CuAu-I ordered InGaAs2 (P-4m2), vacancy of In, net spin 2 μB at charge -1 and 1 μB at charge -2 by DD-r2SCAN → transition level above valence band (-1/-2) 0.51 eV, transition level below conduction band (-1/-2) 0.14 eV
zinc-blende silicon carbide, interstitial H complexed with interstitial H, minimum-energy configuration at every charge state by r²SCAN (remark: the pair may not be bound; not checked against measurements) → transition level above valence band (+2/0) 0.41 eV, pressure coefficient of the transition level's height above the valence band (+2/0) 11 meV/GPa, pressure coefficient of the transition level's depth below the conduction band (+2/0) -13 meV/GPa
interstitial Bi in amorphous Si<sub>3</sub>N<sub>4</sub>, average of the lowest-energy sites of the cells by r²SCAN (remark: not checked against measurements; a learned potential made the glass; the guest binds to a flaw of the glass in some cells) → transition level above valence band (+3/+2) 0.92 eV, transition level above valence band (+2/+1) 1.11 eV, transition level above valence band (+1/-1) 1.94 eV
α-alumina, substitutional Zn impurity at the Al site, minimum-energy configuration at every charge state by r²SCAN (remark: not checked against measurements) → transition level above valence band (0/-1) 0.76 eV, pressure coefficient of the transition level's height above the valence band (0/-1) 8 meV/GPa, pressure coefficient of the transition level's depth below the conduction band (0/-1) 41 meV/GPa
Ge substituting for S in free-standing monolayer 2H-WS<sub>2</sub> by r2SCAN+rVV10+SOC (remark: such values missed their lab check) → transition level above valence band (-1/-2) 1.93 eV, transition level below conduction band (-1/-2) -0.22 eV, transition level relative to the vacuum level (-1/-2) -3.79 eV
interstitial Cu in amorphous TiSi<sub>2</sub>O<sub>6</sub>, average of the lowest-energy sites of the cells by r²SCAN (remark: not checked against measurements; a learned potential made the glass) → transition level above valence band (+2/+1) 0.74 eV
O interstitial in amorphous In-Ga-O (In:Ga = 3:1), site relaxing to an O–O peroxide dimer in the 0 charge state, with neighbors Ga at 2.07 Å and In at 2.25 and 2.61 Å on one end, In at 2.05 and 2.19 Å on the other by HSE (remark: a learned potential made the glass; not checked against measurements, and a related check on crystals missed; one site in one model) → transition level above valence band (0/-2) 1.76 eV
hexagonal lanthanum oxide, substitutional B impurity at the O site, at the 1a Wyckoff position with 6 La + 6 O neighbours, average distance 2.94 Å by HSE (remark: r2SCAN misplaces the host's 4f levels; the host's gap may be too narrow) → transition level above valence band (-2/-3) 4.69 eV, transition level below conduction band (-2/-3) 0.58 eV
an adatom of O on the Se face on free-standing monolayer MoSSe (Janus 2H) by rev-vdW-DF2 (remark: its spin or shape changed in this method; such values missed their lab check) → transition level above valence band (0/-1) 1.97 eV, transition level below conduction band (0/-1) -0.36 eV, transition level relative to the vacuum level (0/-1) -3.89 eV
monoclinic HfO2 (P21/c), interstitial N, net spin 0 μB at charge +1 and 1 μB at charge 0, in a metastable form at charge 0 by HSE (remark: depends on the cell's size) → transition level above valence band (+1/0) 5.55 eV, transition level below conduction band (+1/0) 0.17 eV
ZnTe (F-43m), interstitial Cu by G₀W₀@r2SCAN + r2SCAN+rVV10 relaxation energies (remark: a lower state may be missing; the guest may have taken a host atom's site; spin-orbit coupling matters here, and is left out; less sure for a partly filled d or f shell; not converged with the cell's size; not checked against measurements) → transition level above valence band (+1/-1) 2.06 eV
a vacancy of Se in free-standing monolayer PdSe2 (pentagonal) by r2SCAN+rVV10 (remark: such values missed their lab check) → transition level above valence band (+1/0) -0.29 eV, transition level below conduction band (+1/0) 1.90 eV, transition level relative to the vacuum level (+1/0) -5.90 eV, transition level above valence band (0/-1) 1.54 eV, transition level below conduction band (0/-1) 0.07 eV, transition level relative to the vacuum level (0/-1) -4.08 eV
zinc-blende AlP (F-43m), interstitial Zn by HSE (remark: a lower state may be missing; may be too deep; a charge may not be stable; a less sure level; this method missed its lab check) → transition level above valence band (+2/+1) 1.69 eV, transition level below conduction band (+2/+1) 0.60 eV, transition level above valence band (+1/0) 1.84 eV, transition level below conduction band (+1/0) 0.44 eV
monoclinic gallium oxide, interstitial C, total spin moment of 0 μB in the +2 charge state and 1 μB in the +1 charge state by r²SCAN (remark: one charge is never the lowest (negative U); this method missed its lab check) → transition level above valence band (+2/+1) 2.80 eV, transition level below conduction band (+2/+1) 0.22 eV
gallium nitride, interstitial F, minimum-energy configuration at every charge state by r²SCAN (remark: not checked against measurements) → transition level above valence band (+1/-1) 0.10 eV, pressure coefficient of the transition level's height above the valence band (+1/-1) -11 meV/GPa, pressure coefficient of the transition level's depth below the conduction band (+1/-1) 46 meV/GPa
zinc-blende Si<sub>0.5</sub>Ge<sub>0.5</sub>, interstitial Cu, ordered phase of the alloy, minimum-energy defect configuration at each q by DD-r2SCAN (remark: not checked against measurements) → transition level above valence band (+1/0) 0.80 eV, pressure coefficient of the transition level's height above the valence band (+1/0) -2 meV/GPa, pressure coefficient of the transition level's depth below the conduction band (+1/0) -14 meV/GPa